First-principles data

compound  symmetry  functional  result  experiment
tetragonal manganese tungsten oxide  I41md  r2SCAN+U  transport spin polarization for the optimal current direction 0.0 %; largest altermagnetic band splitting 0.00 eV; average altermagnetic (AM) splitting of opposite-spin bands 0.000 eV; altermagnetic (AM) stabilisation energy ΔE = min(E_non-AM) − min(EAM) -1.3 meV per magnetic atom  -
cubic MgMnNiGa  F-43m  r2SCAN  total magnetic moment per atom 1.0 μB/atom  -
trigonal ordered Na1.5Li0.5BeF4  P-3m1  r2SCAN  cell volume per atom 11 Å³ per atom  -
Pb2PdF6  Cmce  r2SCAN  ρ 7.21 g/cc; energy above the convex hull of competing phases -2 meV/atom; energy of cohesion 3.85 eV per atom  -
orthorhombic caesium aluminate  Cmce  r2SCAN  total magnetic moment per atom 0.0 μB/atom  -
trigonal ordered Cs0.5Rb0.5Au  P-3m1  PBE  calculated lowest direct bandgap 2.37 eV  -
tetragonal Y3RhTe4  I-42d  r2SCAN+rVV10  cell volume per atom 26 Å³ per atom  -
tetragonal Ra2MnNbO6  I4/mmm  r2SCAN+U+rVV10  ρ 8.29 g/cc; energy above the convex hull of competing phases 23 meV/atom  -
cubic manganese(IV) oxide  Pa-3  r2SCAN+U  ρ 4.46 g/cc; energy above the convex hull of competing phases 606 meV/atom  MnO2 (phase not stated): density = 5 g/cm³ (298 K)
dolomite-type LuCr(BO3)2  -  r2SCAN+U  heat of formation -3.0 eV per atom  -
orthorhombic CsInBiSb  Cmme  r2SCAN+rVV10  ρ 5.66 g/cc; energy above the convex hull of competing phases 43 meV/atom; energy of cohesion 2.57 eV per atom  -
tetragonal CaAl2Te4  I422  an optimally tuned hybrid (PBE-based)  tuned short-range exact-exchange mixing parameter 35.4 %; second central moment of the Wannier function used in the tuning procedure 3.03 Å²  -